Computed values

MACE-MPA-0 (machine-learned potential) run on ZnZr2Sn [I4/mmm] (remark: without LO-TO splitting) finished: maximum zone-center phonon frequency (no LO-TO splitting) = 197 cm⁻¹
PET-OMat-S (machine-learned potential) run on Zr3NiIn2 [P-3m1] (remark: without LO-TO splitting) finished: maximum zone-center phonon frequency (no LO-TO splitting) = 214 cm⁻¹